First-principles data

At the HISS level, C3Mo2Ti2 (space group C2/m, no. 12) (on the lattice of Ti2Cr2C3) shows a theoretical band gap of 0.00 eV.